compound & symmetry & method & computed band gap E$_{g}$ [eV] \\
\hline
Sr$_{2}$Cu$_{3}$Zn$_{5}$ & P-4m2, #115 & DFT-r2SCAN & 0.00 \\